DFT results

1. CuCrO3 [C2/m]: r²SCAN+U magnetic moment 0.20 μB/atom